DFT results

## an extra B atom in amorphous Ti37Al27C36, in one cell, at the highest saddle of the easiest endless path, with nearby atoms Al 2.06, Al 2.10, Ti 2.20, Al 2.31 Å away, without zero-point energy
RPBE on rescaled r2SCAN geometries results
remark: not checked against measurements; a most stable site has a host atom moved to another place, and a lower one may have been missed; for H in metallic glasses such barriers are mostly above the measured ones; a learned potential made the glass
activation energy of diffusion: 2.32 eV

## single B atom inserted into amorphous Ti35Al15N50, in one cell, at the highest saddle of the easiest endless path, with nearby atoms N 1.43, N 1.44, Ti 2.23, Ti 2.33, Ti 2.53 Å away, without zero-point energy
RPBE on rescaled r2SCAN geometries results
remark: not checked against measurements; a site's energy may be too low, if the glass itself settled; a cell of the glass isn't fully settled; the settled glass's own saddles weren't calculated, which makes the barrier unsure; a most stable site has a host atom moved to another place, and a lower one may have been missed; for H in metallic glasses such barriers are mostly above the measured ones; a learned potential made the glass
activation energy of diffusion: 2.85 eV